Computed values

We ran rev-vdW-DF2 on adsorbed Mo(CO) on Mo(321) with preadsorbed N at 10.8 atoms/nm² (slab cell with a surface area of 1.11 nm²) (remark: this method missed its lab check on clean surfaces; the surface itself rearranges; the layer has a lower arrangement that the search missed; the search may have missed a lower arrangement of the layer) and found that its formation energy w.r.t. Mo(s) + CH4(g) + H2O(g) + H2(g) is 0.74 eV and its shift in adsorption energy vs. the clean surface (positive if weaker) is -0.09 eV.

When pseudomorphic Ag/Pt(111) is calculated with r2SCAN+rVV10, the biaxial coherency strain relative to the film's own unstrained face-centered cubic (111) plane (positive in tension) is -3.7 %.

We ran LC-ωPBE-D3(BJ)/SMD//B3LYP-D4 on the aqueous cleavage of the As-O bond of As(OH)2-OAs(OH)2 (a cluster model of the native oxide of a III-V compound of As) by HCl (microsolvated by 3 additional H2O, c(preassociated etchant) = 1 mol/L, direct path without an adduct) (remark: this method missed its lab check) and found that its Gibbs free energy barrier at 25 °C (largest rise from the reactants or any preceding minimum) is 56.3 kJ mol⁻¹ and its log10 of the Eyring rate constant per bond (s⁻¹) at 25 °C and 1 M preassociated etchant is 2.9.

When the fourth transition state in the aqueous cleavage of the Ge-O bond of Ge(OH)2F-OSiH3 (a cluster model of SiGe's oxide) by HF2⁻ (3 further explicit waters, etchant at 1 mol/L, associative path; at this point: Ge-O breaks) is calculated with ωB97M-V/SMD//B3LYP-D4, the Wiberg bond order (WBO) of the germanium–oxygen bond to the leaving group is 0.06, the IAO-derived charge of the germanium center is 1.83 e and the IAO charge on the leaving O is -0.92 e.